First-principles data

[r2SCAN] InGaZnO4 in a low-density amorphous state at 4.75 g/cm³, Zn atom (bonded to 4 O; 2.85 Å from the defect) at an O vacancy (charge +2; the missing O was bonded to 2 In and 1 Ga; nearest metals In at 2.2 Å, Ga at 2.3 Å, Zn at 2.8 Å and In at 3.3 Å) (remark: such values missed their lab check; a learned potential made the glass; includes a lasting rearrangement of the glass): ⁶⁷Zn quadrupolar coupling constant C_Q = 30.6 MHz, asymmetry ηQ of the quadrupole coupling tensor = 0.71